Ag₂S (Cmcm)
functional: r2SCAN
formation energy from the elements: -0.1 eV/atom
measured: Ag2S (P21/c): formation enthalpy = -31.8 kJ/mol, or -0.1099 eV/atom (298.15 K)

SnCuCsS₃ (I-4m2)
functional: r2SCAN+rVV10
formation energy from the elements: -0.8 eV/atom

SnY₃N (P6₃/mmc)
functional: r2SCAN
formation energy from the elements: -1.2 eV/atom

SnCdPtPd (Cmcm)
functional: PBEsol
formation energy from the elements: -0.4 eV/atom

TaHfLaO₆ (P2₁2₁2₁)
functional: HSE06
formation energy from the elements: -3.5 eV/atom

ordered In₀.₂Al₀.₈N (Cmc2₁)
functional: r2SCAN
formation energy from the elements: -1.3 eV/atom

Zn₃Cs₂S₄ (Ibam)
functional: r2SCAN
formation energy from the elements: -1.2 eV/atom

AgNb₃ (P4/nmm)
functional: r2SCAN
formation energy from the elements: 0.1 eV/atom

Ti₄InN₃ (P6₃/mmc)
functional: r2SCAN
formation energy from the elements: -1.6 eV/atom

Au₃Tb₃GeSb₃ (R3c)
functional: r2SCAN
formation energy from the elements: -0.9 eV/atom

ScCsO₂ (P6₃/mmc)
functional: r2SCAN+rVV10
formation energy from the elements: -2.9 eV/atom

KMoS2 (P2/m)
functional: r2SCAN
formation energy from the elements: -0.9 eV/atom

Cu₂BaO₄ (P4/mnc)
functional: r2SCAN
formation energy from the elements: -1.4 eV/atom

Cs2Li6Sb2Te (R-3m)
functional: r2SCAN+rVV10
formation energy from the elements: -0.8 eV/atom

NiTi11O24 (Pmmm)
functional: r2SCAN+U
formation energy from the elements: -3.1 eV/atom

Ga15MoN16 (Cm)
functional: r2SCAN
formation energy from the elements: -0.5 eV/atom

V₆NaS₈ (P2)
functional: r2SCAN
formation energy from the elements: -1.3 eV/atom

PbBaKF₅ (P3m1)
functional: r2SCAN+U
formation energy from the elements: -3.2 eV/atom

Sb₂O₃ (R-3c)
functional: r2SCAN
formation energy from the elements: -1.2 eV/atom
measured: Sb4O6 (senarmontite, Fd-3m): formation enthalpy = -344.3 kcal/mol (298 K)

TiSc₃C₂ (P6₃/mmc)
functional: r2SCAN
formation energy from the elements: -0.5 eV/atom

ZnCdCuTe₃ (P-3m1)
functional: r2SCAN+rVV10
formation energy from the elements: -0.3 eV/atom

Mg2VRh4Al (Fd-3m)
functional: PBEsol
formation energy from the elements: -0.6 eV/atom

CsLi14TaSb4S20 (P21)
functional: r2SCAN+rVV10
formation energy from the elements: -1.1 eV/atom

CuLiKCsTe₂ (P-4m2)
functional: HSEsol
formation energy from the elements: -0.9 eV/atom